Calculated properties

compound	space group	case	functional	remark	result
wurtzite AlN	P6<sub>3</sub>mc, No. 186	S substitutional on N adjacent to a Ti substitutional on Al, charge +1, spin 1/2, about Cs symmetry, nucleus: N with 3 Al at 1.86 to 1.88 Å and 1 Ti at 1.99 Å, 1.99 Å from the atom with the most spin, mean of 2 alike	PBEsol on HSE06 geometries	-	isotropic part of the nitrogen-14 hyperfine tensor -2.22 MHz; ¹⁴N anisotropic hyperfine constant b (A∥ = a + 2b) 1.50 MHz; e²Qq/h (¹⁴N) -0.60 MHz; spin density integrated over the atom's Voronoi cell 0.031 electrons
wurtzite GaN	-	interstitial Mo, charge +3, spin 3/2, about Cs symmetry, nucleus: N with 3 Ga at 1.95 to 1.98 Å and 1 Mo at 2.04 Å, 2.04 Å from the atom with the most spin	r2SCAN on HSE06 geometries	in a test radical the isotropic part was over 25% off the all-electron value	isotropic part of the nitrogen-14 hyperfine tensor 3.70 MHz; ¹⁴N anisotropic hyperfine constant b (A∥ = a + 2b) -1.56 MHz